Calculated properties

We ran detailed balance with unit sticking on rev-vdW-DF2 on AlH2(Me-amd) on Al/Rh-terminated RhAl(110) (Me-amd: N,N'-dimethylacetamidinate) (remark: this method missed its lab check on binding energies) and found that its log10 of the desorption rate constant in s⁻¹ (200 °C) is -18.1, its log10 of the desorption rate constant in s⁻¹ (300 °C) is -11.9 and its log10 of the desorption rate constant in s⁻¹ (400 °C) is -7.6.

When surface-bound Zn(C2H5)(acac) on Co(0001) (acac: acetylacetonate) is calculated with detailed balance with unit sticking on r2SCAN+rVV10//rev-vdW-DF2 (remark: the same calculation in rev-vdW-DF2 missed its lab check on binding energies; a bond is so stretched that an adsorbate may be little more than its pieces; some starts fell apart, so it may be short-lived), the log10 of the desorption rate constant in s⁻¹ (200 °C) is -1.4, the log10 of the desorption rate constant in s⁻¹ (300 °C) is 2.2 and the log10 of the desorption rate constant in s⁻¹ (400 °C) is 4.6.

We ran detailed balance with unit sticking on r2SCAN+rVV10//rev-vdW-DF2 on NH3 adsorbed on the Ru(10-15) surface (remark: the same calculation in rev-vdW-DF2 missed its lab check on binding energies) and found that its log10 of the desorption rate constant in s⁻¹ (200 °C) is 0.3, its log10 of the desorption rate constant in s⁻¹ (300 °C) is 2.8 and its log10 of the desorption rate constant in s⁻¹ (400 °C) is 4.6.

When Cl(ads) on Al3Sc(111), Al/Sc-terminated is calculated with detailed balance with unit sticking on r2SCAN+rVV10//rev-vdW-DF2 (remark: the same calculation in rev-vdW-DF2 missed its lab check on binding energies), the log10 of the desorption rate constant in s⁻¹ (200 °C) is -28.9, the log10 of the desorption rate constant in s⁻¹ (300 °C) is -21.4 and the log10 of the desorption rate constant in s⁻¹ (400 °C) is -16.1.